Computed values

One NH3 molecule in low-density amorphous SiO₂ network (bottleneck geometry for a single cell: centre to nearest atom of the empty glass 2.58 Å, ring composition 9 Si and 9 O, shortest guest–glass separation H···O 2.24 Å) was studied in transition-state theory on r²SCAN+rVV10 (remark: not checked against measurements; the glass is a bond-switching model; uncertain by an order of magnitude or more; a real film may be far more permeable), where its log10 P at 200 °C for that cell (dilute-gas permeability P in mol/(m·s·Pa)) equals -13.6, its log10 P at 400 °C for that cell (dilute-gas permeability P in mol/(m·s·Pa)) equals -13.8 and its log10 P at 900 °C for that cell (dilute-gas permeability P in mol/(m·s·Pa)) equals -13.8.